Q: What does GGA-PBEsol give for monoclinic La4Pt3AuGe8 [Cm, No. 8]?
A: The energy of mixing from LaPtGe2 and LaAuGe2 in the Cmcm structure is -2.978 meV/atom.